Computed values

α-cristobalite SiO2(101) with 4.9 OCH3 per nm², surface O atom (bonded to C and Si, and to Hf of the adsorbate; 0.8 Å below the adsorbate-free surface's top heavy atom) beside intact adsorbed HfCl4, coverage 0.61 per nm² | PBEsol ΔSCF on r2SCAN+rVV10 geometries (remark: its lab check passed, but had no case like this) | O 1s BE (vs. E$_{vac}$ of the adsorbate-free surface, one-point calibration to experiment) 538.11 eV | XPS chemical shift of O 1s from the substrate component 1.24 eV
N$_{2}$O* → NO* + N* on Rh(111) with 2.5 Me-amd per nm², 1.57 nm² cell, Me-amd: N,N'-dimethylacetamidinate | r2SCAN+rVV10//rev-vdW-DF2 (remark: the same calculation in rev-vdW-DF2 missed its lab check on clean surfaces' barriers; the slab's lower magnetic state isn't used; the clean surface's cell may differ in width) | coverage-induced shift of the transition-state energy from its clean-surface value, both relative to the gas phase -0.24 eV
Mo((CH3)3CN)2(N(CH3)2)2 adsorbed on Mo(321) precovered with 16.2 B per nm², 1.67 nm² cell | rev-vdW-DF2 (remark: an adsorbed state may be short-lived) | shortest adsorbate-to-substrate Mo–B bond distance 2.35 angstrom | shortest molybdenum-molybdenum bond from adsorbate to surface 3.43 angstrom | shortest adsorbate-to-substrate N–B bond distance 1.44 angstrom | longest carbon-carbon bond length in the adsorbate 1.54 angstrom | longest Mo-N bond length in the adsorbate 2.39 angstrom | longest C-N bond length in the adsorbate 1.50 angstrom
amorphous Ta2O5 with 4.7 OH per nm², reaction O-Zr(C5H5)(NMe2)2* + H2O → O-Zr(C5H5)(NMe2)(OH)* + HNMe2 (co-reactant's ligand exchange; following O-H* + ZrCp(NMe2)3 → O-Zr(C5H5)(NMe2)2* + HNMe2; the grafted Zr is bonded to one O of the surface; one surface proton has also moved), 1.27 nm² cell | HSE06-D3(BJ)//r2SCAN+rVV10 (remark: not checked against measurements; one patch of a glass that a learned potential made; the starting surface has a lower form) | adsorption energy before reaction (negative if bound) -0.98 eV | energy of reaction from isolated reactants to isolated products, at the best site identified -0.51 eV
cubic copper (Cu) (Fm-3m, #225), Co_Cu-H_i pair, 108-site supercell, pair separation 3.15 Å, 3 common host neighbors, H coordinated by 6 Cu | r²SCAN (remark: not checked against measurements; a lower filling of the d orbitals may be missing) | binding energy (positive for attraction) -0.023 eV
gas-phase reaction Mo(N(CH3)2)4 + cyclo[NHSiH2NHSiH2] → Mo(cyclo[NSiH2NHSiH2])(N(CH3)2)3 + HN(CH3)2, second reactant: a molecular model of a silazane ring of two Si; surface modeled: silicon nitride | ωB97X-D3(BJ) (remark: a structure keeps a stray imaginary mode) | ΔS‡ (298 K, 1 bar, singlet path, vs. separated reactants) -194.7 J/(mol K) | change in zero-point energy on going from the free reactants to the singlet transition state 1.0 kJ/mol
amorphous indium zinc oxide with an atomic In:Zn ratio of 5:1, O atom (neighbours In at 2.10 Å (which has 6 O), In at 2.15 Å (5 O), In at 2.15 Å (6 O), In at 2.34 Å (6 O)), undefected host, quenched structure no. 4, broadening width 1 eV, energies corrected to reproduce the experimental peak in ZnO | LAK with a full core hole on r2SCAN geometries (remark: not checked against measurements; a learned potential made the glass) | oxygen K-edge photoabsorption cross section at peak 1 of 3 1.14 Mb | O K-edge absorption cross section at the 2nd of 3 peaks 0.69 Mb | O K-edge XANES peak cross-section (peak 3 of 3) 0.67 Mb
orthorhombic rhodium silicide (RhSi) (Pnma, #62), unsupported 0.46-nm-thick nanosheet with (010) faces, made, 3-monolayer film, J ∥ [100], 300 K | RPBE on rescaled r2SCAN geometries (remark: not checked against measurements; functionals differ widely on its moments) | conductance per unit width in the ballistic limit (Fermi energy shifted by -0.2 eV) 2.01 G₀/nm | conductance per unit width in the ballistic limit (Fermi energy shifted by -0.1 eV) 2.26 G₀/nm | conductance per unit width in the ballistic limit (Fermi energy shifted by +0.1 eV) 3.12 G₀/nm | conductance per unit width in the ballistic limit (Fermi energy shifted by +0.2 eV) 3.36 G₀/nm
amorphous In-Ga oxide (In:Ga = 1:2), O atom (bonded to 1 In and 2 Ga; 3.94 Å from the defect) at an O vacancy holding two H (charge 0; as two H on metals; the missing O was bonded to 1 In and 2 Ga; nearest metals Ga at 2.0 Å, Ga at 2.2 Å, In at 2.3 Å, Ga at 2.8 Å and Ga at 3.5 Å) | r²SCAN (remark: such values missed their lab check; a learned potential made the glass) | ¹⁷O quadrupolar coupling constant C_Q 4.34 MHz | asymmetry parameter η of the electric field gradient tensor 0.48
gas-phase dissociation MoO2Cl2(thf)⁺ (in loosely held pieces) → MoOCl2(thf) + O⁺, thf: tetrahydrofuran | ωB97M-V//ωB97X-D3(BJ) (remark: not checked against measurements; a ground state's spin is unsure) | ΔE of dissociation at 0 K 9.67 eV
one C atom on free-standing monolayer 1H-WSe$_{2}$ lacking two Se atoms, one from each face and as near each other as possible | r2SCAN+rVV10 (remark: bonds of the sheet break open; only between two bound sites, not for getting free) | ΔE$_{ZPE}$ for permeation through the sheet, starting from the adsorption site -0.02 eV
a-HfO$_{2}$ functionalized with OH at 6.7 groups/nm², Si atom (in SiH3; bonded to 3 H, and to O of the surface) of reacted SiH3Cl (split into SiH3 (on O) and Cl (on Hf)), adsorbed at an areal density of 0.84/nm² | r2SCAN on r2SCAN+rVV10 geometries (remark: one small patch, and a learned potential made the glass; other products may be lower) | Bader charge on Si in the ground state 2.77 e | QTAIM charge of Si in the presence of the core hole, including the hole's charge 2.19 e | Bader electron gain ΔN of the adsorbate in response to core ionization (overestimates the transferred charge) 0.27
alpha-alumina, (H$_{i}$ + Zr$_{Al}$) complex, charge -2, spin 1, about C3 symmetry, nucleus: O with 3 Al at 1.79 to 1.88 Å and 1 Zr at 2.15 Å, 2.15 Å from the atom with the most spin, mean of 3 alike | r2SCAN on HSE06 geometries | eQV_zz/h at the ¹⁷O nucleus 2.61 MHz | Voronoi spin population of the atom 0.097 electrons
gaseous VBr3, name: vanadium tribromide | binary-encounter-Bethe (BEB) theory on Hartree-Fock orbitals with an ωB97M-V threshold (remark: not checked against measurements; its ionization threshold is unsure) | total ionization cross section at an incident electron energy of 10 eV 0.0284 Å² | total ionization cross section at an incident electron energy of 12 eV 0.266 Å²
Si(100)-(2×1), with one Cl on each dimer atom, after 6.8 exchanges per nm² of Cl for F, one impact of a neutral 25 eV Ar atom, incident along the normal, on a line that passes 1.31 Å from Si 2.5 Å below the top and 0.63 Å from Si 3.8 Å below the top, slab at 0 K, depths below the host's highest atom, negative above it | r2SCAN molecular dynamics (remark: one trajectory, not a mean) | projectile depth after 1.2 fs -3.99 angstrom | projectile depth after 7.1 fs -3.34 angstrom | projectile depth after 13 fs -2.69 angstrom | projectile depth after 19 fs -2.04 angstrom | projectile depth after 25 fs -1.40 angstrom | projectile depth after 31.2 fs -0.75 angstrom
rutile SnO2 (P42/mnm), Sc on Sn's site, charge 0, spin 1/2, about Cs symmetry, nucleus: Sn with 6 O at 2.01 to 2.18 Å, 2.18 Å from the atom with the most spin | DD-PBE0 on HSE06 geometries | Voronoi spin population of the atom -0.006 electrons
cubic scandium oxide, (N$_{O}$ + F$_{O}$) complex, minimum-energy configuration at every charge state | HSE06 (remark: not checked against measurements) | lowest principal value of the force dipole tensor at defect charge q = 0 (positive when it dilates the crystal) 2.9 eV | intermediate eigenvalue of the elastic dipole tensor in charge state 0 (positive for lattice expansion) 3.8 eV | elastic dipole tensor, max. principal value (q = 0, > 0 for expansion) 5.4 eV
bare (0001)-oriented Ru, loss peak (mostly the antisymmetric deformation of CH3 bonded to N) in the infrared difference spectrum (after less before, reacting groups only, field normal to the surface, 20 cm-1 line width) of the step NMe2* → MeN=CH2* + H* (earlier: NMe2 is adsorbed alone), supercell cross-section 1.0 nm² | r2SCAN+rVV10 (remark: not checked against measurements; the product may have lower forms) | I$_{IR}$ lost per cell (one line of equal height) 4.2 km/mol
excess Ni atom in non-crystalline MgAl$_{2}$O$_{4}$, charge: 0, configurational average over supercells | r²SCAN (remark: a learned potential made the glass) | atoms-in-molecules charge of Ni in the pre-migration state -0.04 e | total magnetic moment in the initial state of migration 0.0 Bohr magnetons | first-neighbor distance of Ni at the starting point of the migration path 1.86 angstrom | initial-state strain energy of the glass matrix for migration 0.84 eV
Si$_{28}$B$_{24}$N$_{54}$C$_{8}$H$_{10}$ model of amorphous SiBCN with 8 at.% hydrogen, reaction B-C + CH3OH → B-OCH3 + H-C of one molecule with one B-C bond, at one 1.42 Å bond picked for a low product, with the attacked B bonded to 1 N and 1 C, and the leaving C to 1 B and 2 Si at angles of 117° and 125° to the bond | rev-vdW-DF2 on r2SCAN+rVV10 geometries (remark: the same calculation in r2SCAN+rVV10 missed its lab check on reaction energies; the glass is a bond-switching model; this glass's gap and easiest reactions may be those of defects; the molecule splits at another bond first; the attacked bond doesn't fully break) | reaction energy ΔE referenced to the isolated molecule and the bare glass, negative if favorable -2.22 eV
interstitial H in amorphous In-Si-O with an In/Si atomic ratio of 14/1, 152-atom model no. 4, E$_{F}$ = E$_{CBM}$, chemical potential from ½H$_{2}$ | DD-PBE0 (remark: a learned potential made the glass; not checked against measurements) | minimum formation energy among the sites for charge +1 -1.03 eV | minimum E$_{form}$ over sites (q = -1, non-hydride structures omitted at q = -1) 1.21 eV
the reaction Cu(hfac)(cod)* → Cu(cyclo[CCH2CH2CHCHCH2CH2CH])(hfac)* + H* on Al/Cu-terminated θ-CuAl2(101), cod: 1,5-cyclooctadiene, hfac: hexafluoroacetylacetonate | harmonic transition-state theory on RPBE//rev-vdW-DF2 (remark: the surface itself rearranges; it probably has a faster way to split) | decadic logarithm of the forward rate coefficient in s⁻¹ at 200 °C -1.5 | decadic logarithm of the forward rate coefficient in s⁻¹ at 300 °C 1.1 | decadic logarithm of the forward rate coefficient in s⁻¹ at 400 °C 2.9 | log10(k$_{rev}$/s⁻¹) at 300 °C, per site at unit coverages 5.3 | reactive sticking coefficient at 300 °C (log10) -16.0
aluminum arsenide (AlAs), point defect O$_{As}$, charge +1, C3v symmetry, local vibrational mode: the 5th highest of 5, 2-fold degenerate, in a phonon gap | r²SCAN (remark: its lab check passed, but had no case like this; the structure may be metastable in r2SCAN) | Δω$_{harm}$ (¹⁶O → ¹⁸O at the defect O) -1.9 cm^-1
germanium (Ge), point defect Mg$_{Ge}$, at the measured lattice, charge -1, spin 1/2, about Cs symmetry, nucleus: Ge with 4 Ge at 2.45 Å, 3.89 Å from the atom with the most spin | HSE06 (remark: not fully relaxed; probably depends on the cell's size; sensitive to the k-mesh) | Voronoi spin population of the atom 0.029 electrons | atomic s spin population ρ$_{s}$ (PAW sphere) 0.001 electrons | p-orbital spin population in the atom's PAW sphere 0.018 electrons | d contribution to the site's PAW-sphere spin magnetisation 0.001 electrons